Compound & Symmetry & Theory & Remark & E_mix (ref. SnGe₂N₄ and SnSi₂N₄, both Pm) [meV atom⁻¹] \\
\hline
SnSiGeN₄ & Pm, No. 6 & HSE06 & doubtful: it includes the strain energy of another functional's geometry & -23.26 \\